Calculated properties

When gaseous MnCp(CO)(NH3) (name: ammine(carbonyl)(cyclopentadienyl)manganese) is calculated with PBE0-D3(BJ)//ωB97X-D3(BJ) (remark: a ground state's spin is unsure), the electronic energy of the quintet relative to the triplet is 0.09 eV.